Simulation summary

CdTe (cadmium telluride) in #216, In substituting for Cd at the Cd core of a 30° Shockley partial, Burgers vector 1/6⟨112⟩, line along ⟨110⟩, glide plane (111), core structure: glide set, unreconstructed, one defect per 18.5 Å of line; r2SCAN meta-GGA (remark: this method missed its lab check in Si; only the best place tried, as it's hardly bound or is repelled; includes the potential of a charged line, which depends on the cell); binding energy to the dislocation in charge state +1 (positive = attractive) -0.17 eV
SiC (silicon carbide) in #186, Cl_C at the C core of the basal-plane 30° Shockley partial dislocation, 4H polytype, Burgers vector 1/3⟨1-100⟩, line along ⟨11-20⟩, glide plane (0001), core structure: glide set, with its core atoms paired along the line, one defect per 12.3 Å of line; HSE06 on r2SCAN geometries (remark: the same calculation in r2SCAN missed its lab check in Si); E_b to the dislocation (E_b > 0 attractive), E_F − E_VBM = 0.46 eV 1.82 eV; E_b to the dislocation (E_b > 0 attractive), E_F − E_VBM = 2.39 eV 4.48 eV